DFT results

monoclinic Cu5Au2Al2 in C2/m by DFT-r2SCAN -> states at Fermi level with spin-orbit coupling 0.29 per eV per atom
triclinic In7Ga3 in P-1 by DFT-r2SCAN -> electrons per atom (filled shells, In 5s) 1.2, band centre from the Fermi level (filled shells, In 5s) -4.93 eV, electrons per atom (filled shells, In 5p) 1.7, band centre from the Fermi level (filled shells, In 5p) -3.54 eV, electrons per atom (filled shells, Ga 4s) 1.2, band centre from the Fermi level (filled shells, Ga 4s) -5.84 eV
triclinic AgNbS4 in P1 by DFT-r2SCAN -> elastic constant (C24) 1.7 GPa, elastic constant (C25) -8.9 GPa, elastic constant (C26) -10.9 GPa, elastic constant (C34) -4.9 GPa, elastic constant (C35) -12.5 GPa, elastic constant (C36) -1.9 GPa
La3NiRh2InSn2 in Amm2 by DFT-r2SCAN -> volume 23 Å³/atom